r²SCAN gives NaCoGeO4 (P-6) a calculated smallest direct band-gap energy E_g,dir of 2.00 eV.
HSE gives Tl2Cd3Te4 (P-4m2) a calculated smallest direct band-gap energy E_g,dir of 1.50 eV.